First-principles data

trigonal Mo₂SSe₃ in P3m1, +2% biaxial strain in the (0001) plane, other dimensions held | r²SCAN+D3(BJ) | harmonic average of the effective mass of holes over crystal directions 0.792 m_0 | strain energy 10.97 meV atom⁻¹ | mean biaxial stress (tension positive) 4.507 GPa
WMo3S8, sheet, +3% uniaxial strain along a shortest lattice vector | GLLB-SC | harmonic average of the effective mass of holes over crystal directions 1.868 m_0